When an isolated Pt solute atom in monoclinic ScZr₅N₆ (C2/m) is calculated with DFT (r2SCAN), the solution energy of Pt is 2.09 eV, the heat of solution of platinum at its solubility limit is 2.95 eV and the misfit volume of Pt is 17.3 Å^3. We ran DFT (r2SCAN) on an isolated Pt solute atom in hexagonal Ta₅N₆ (P6₃/mcm) and found that its solution energy of Pt is 3.12 eV, its heat of solution of platinum at its solubility limit is 3.58 eV and its misfit volume of Pt is 7.6 Å^3. We ran DFT (r2SCAN) on an isolated Pt solute atom in ε-tricobalt nitride and found that its solution energy of Pt is 0.87 eV, its heat of solution of platinum at its solubility limit is 1.33 eV and its misfit volume of Pt is 6.1 Å^3. When an isolated Pt solute atom in monoclinic Hf₃ZrN₂ (C2/m) is calculated with DFT (r2SCAN), the solution energy of Pt is 0.33 eV, the heat of solution of platinum at its solubility limit is 2.96 eV and the misfit volume of Pt is 19.6 Å^3.